formula; case; theory; remark; height of Mg above the clean surface's top atoms [Å]; displacement of Mg from the lattice site [Å]; distance from Mg to the nearest Si [Å]; Bader charge of Mg [e]; largest displacement of a host atom [Å]
Mg-substituted ScSi(010) (Sc-terminated, one Sc → Mg, site depth 4.8 Å); lattice constants c < a < b; rev-vdW-DF2; run without spin, though it may be magnetic; -4.75; 0.07; 2.73; 1.50; 0.06